At the MACE-MPA-0 (machine-learned potential) level, monoclinic MnZnF₄ [P2₁/c] (remark: not the ground state) shows a bulk modulus B0 of 89 GPa. At the PBEsol level, hexagonal CaPdO₃ [P6₃22] shows a bulk modulus B0 of 106 GPa. According to PET-MAD-S 1.6 (machine-learned potential), tetragonal Y₄InSe₂S [I4/mmm] has a bulk modulus B0 of 75 GPa. According to PBEsol, tetragonal La₂Ru₂SnSi [P4mm] has a bulk modulus B0 of 77 GPa. According to PET-OMAD-S (machine-learned potential), hexagonal TaTi₃Cu₃ [P6mm] has a bulk modulus B0 of 138 GPa. At the EAM (force field) level, tetragonal ZrTiPd [P4/mmm] (remark: doubtful: it relaxed to a cell whose proportions differ from the given one's by over 8%) shows a bulk modulus B0 of 140 GPa. At the PET-OMat-S (machine-learned potential) level, monoclinic Ba₄Pd₅Rh₃Cd₄ [Cm] shows a bulk modulus B0 of 33 GPa. At the r2SCAN level, double perovskite Sr₂GdNbO₆ shows a bulk modulus B0 of 144 GPa. At the MACE-MPA-0 (machine-learned potential) level, monoclinic MnNi₄Si₅Ge [Cm] shows a bulk modulus B0 of 132 GPa. At the EAM (force field) level, Cu8TiPt2 [Cm] shows a bulk modulus B0 of 132 GPa. According to LDA, HfZrH4S4 [C2/m] has a bulk modulus B0 of 27 GPa. At the PBEsol level, trigonal MgZn₇S₄Se₄ [P3m1] shows a bulk modulus B0 of 68 GPa. At the PET-MAD-S 1.6+D3(BJ) (machine-learned potential) level, rhombohedral La₅Y₃S₈ [R3̄m] shows a bulk modulus B0 of 82 GPa. At the PBEsol level, monoclinic Cs₃Rb₂I₅ [C2/m] shows a bulk modulus B0 of 10 GPa. At the PET-OMAD-S (machine-learned potential) level, monoclinic Nb₃MoAs₆ [Cm] shows a bulk modulus B0 of 101 GPa. At the r2SCAN level, Sr2YScAu4Zn4 [C2/m] shows a bulk modulus B0 of 67 GPa.